Calculated properties

* Ni<sub>2</sub>Ta<sub>9</sub>S<sub>6</sub> in P-62m, structure optimized with r2SCAN: LAK ballistic-limit conductance per cross-sectional area, current crossing the (0001) plane 0.228 ×10¹⁵ S/m², ballistic-limit conductance per cross-sectional area, current crossing the (10-10) plane 0.0675 ×10¹⁵ S/m², ballistic-limit conductance per cross-sectional area, current crossing the (11-20) plane 0.0683 ×10¹⁵ S/m², ballistic-limit conductance per cross-sectional area, current crossing the (10-11) plane 0.217 ×10¹⁵ S/m²
* NiAl in Pm-3m, step along [1-10] on the (110) surface, unreconstructed, one layer high, from the vicinal (5 5 -1) surface with terraces 14.3 Å wide, lowest-energy edge termination in PBEsol at midway chemical potentials, whose least coordinated atom is Al with 7 neighbours, with 0.5 more Al atoms per period than the crystal and its terraces would have: PBEsol (remark: such dipoles came out smaller than the few measured ones) step-edge dipole p<sub>step</sub> per unit cell along the step (positive if the work function drops) 0.213 D
* Rh2Si-terminated MnP-type RhSi(101) / 4 atomic planes of hcp Ru(0001) / Rh2Si-terminated MnP-type RhSi(101) junction, listed from the bottom up, matched at 3:12:3 surface cells, strained by up to 2.8%, close-packed rows parallel, the two leads twinned: r2SCAN + Landauer transport (remark: this method missed its lab check on sharp joins of pure metals; an idealized interface; may not be converged; sensitive to the cell, as the crystal has few channels) resistance-area product 11.2 fΩ m², mean electron reflectance 68.1 %, area-normalized Landauer conductance 0.06061 ×10¹⁵ S/m²
* [Co(CH<sub>5</sub>N)(H<sub>2</sub>O)<sub>5</sub>]²⁺(aq), octahedral, quartet, ligand bound by 1 amine N; ligand, in any protonation state: methylamine: B3LYP-D4/C-PCM with no outer waters r(O–H) for the most positive H 0.971 Å, ZPE 497.9 kJ/mol, CN(Co) 6